r2SCAN meta-GGA predicts that Ti4Mn2In5 in P2/m has an EFG V_zz (Mn) of -4.75 ×10²¹ V/m², an electric field gradient asymmetry η at the manganese nucleus of 0.02, an abs(C_Q) for Mn of 37.9 MHz and a highest NQR transition frequency for Mn of 11.4 MHz.